Simulation summary

A surface Si atom (bonded to H and 2 Si, and to O of the adsorbate; 0.3 Å above the adsorbate-free surface's top heavy atom) beside reacted MoO2Cl2 (split into Cl2MoO (on H and Si) and O (on Si)) on Si(111) with a full monolayer of H, one bound to each top Si atom (surface concentration Γ = 0.87 nm⁻²) was studied in r2SCAN on r2SCAN+rVV10 geometries (remark: other products may be lower), where its Bader charge of Si (ground state) equals 1.33 e and its Bader charge of Si (with the core hole, counting its charge) equals 0.34 e.